Calculated properties

According to r²SCAN, KSnSb [P63mc, #186] (temperature: 600, carriers: electrons, doping: 19) has a best-to-worst-axis S²σ ratio at 600 K from AMSET, at the electron concentration that maximizes the best-axis S²σ of 2.3, a maximum n-type thermoelectric figure of merit at 600 K for an assumed κL of 1.29, a deformation potential constant E1 for electrons of 2.5 eV, an optical dielectric constant (AMSET input) of 9.9, a low-frequency dielectric constant used as input to AMSET of 12.2 and an effective POP energy of 16 meV.